Computed values

Compound; Case; Method; Remark; Log10 of the uptake rate on TiN(100) over that on Si3N4 (150 °C); Log10 of the uptake rate on TiN(100) over that on Si3N4 (250 °C)
bare TiN(100) versus amorphous Si3N4 with 4.3 NH2 and 4.3 NH per nm²; "initial uptake of bis(ethylcyclopentadienyl)ruthenium after the inhibitor bis(dimethylamino)dimethylsilane (100 Pa; a layer with a one-molecule gap in each cell wherever it stays), precursor at 10 Pa"; transition-state theory on r2SCAN+rVV10 (no better than guessing on published processes); "this method missed its lab check on sticking probabilities; first steps on ideal surfaces, not a film's selectivity; one patch of a glass that a learned potential made; the slab has a lower form; this approach missed its lab check on selectivity; uptake on Si3N4 is rough; uptake on TiN(100) is rough"; 17.9; 14.6